transition-state theory on HSE06-D3(BJ)//r2SCAN+rVV10 predicts that the reaction HfCl4 → HfCl3* + Cl* at a full inhibitor layer of FC6H4NH2 (bound by FC6H4NH2 + OH* → C6H5NF* + H2O; 3.3 per nm²) on a-HfO2 (6.7 OH/nm²) (1.19 nm² supercell, gas pressure 10 Pa) (remark: not checked against measurements; from a constrained structure, not a true saddle; one patch of a glass that a learned potential made; the top may be a constrained point on the way into the layer; the top of the way in, as none of the reaction's own was located; with estimated vibrations) has a log10 of the first-order rate constant for reaction of the adsorbed species, in s⁻¹, at 250 °C of 5.4.
optB88-vdW//r2SCAN+rVV10 predicts that the reaction RuCpEt(CO)2 → Ru(C5H5)Et(CO)* + CO* (RuCpEt(CO)2 = dicarbonyl(cyclopentadienyl)(ethyl)ruthenium) at a full inhibitor layer of butanethiol (bound by BuSH → C4H9S* + ½ H2; 5.6 per nm²) on clean TiN(100) surface (supercell area of 1.78 nm²) (remark: not checked against measurements; a structure isn't fully relaxed; from a constrained structure, not a true saddle; other bonds change too; the reference layer relaxed to a lower form) has a TS energy relative to separated reactants of 5.18 eV and a shift of the transition-state energy by the inhibitor, inhibited less uninhibited surface, each at its best site of 5.68 eV.